Simulation summary

[DFT-HSE06] InAl7N8 [Cm], N-site Cl, an ordered alloy, on the 2a site with 4 Al neighbours at a mean 1.94 Å (remark: this charge state isn't settled): distance between Cl and its nearest neighbor Al in the +2 charge state = 2.34 Å, off-centre displacement of the Cl atom at charge +2 = 0.07 Å, distance between Cl and its nearest neighbor Al in the 0 charge state = 2.31 Å, off-centre displacement of the Cl atom at charge 0 = 0.07 Å
[DFT-r2SCAN] B3 aluminium arsenide, As-site Cl: distance between Cl and its nearest neighbor Al in the +2 charge state = 2.59 Å, off-centre displacement of the Cl atom at charge +2 = 0.12 Å, distance between Cl and its nearest neighbor Al in the 0 charge state = 2.33 Å, off-centre displacement of the Cl atom at charge 0 = 0.97 Å
[DD-RSH-CAM] In3AlAs4 [P-43m], As-site Cl, an ordered alloy: distance between Cl and its nearest neighbor Al in the +2 charge state = 2.39 Å, off-centre displacement of the Cl atom at charge +2 = 0.19 Å, distance between Cl and its nearest neighbor Al in the 0 charge state = 2.23 Å, off-centre displacement of the Cl atom at charge 0 = 1.06 Å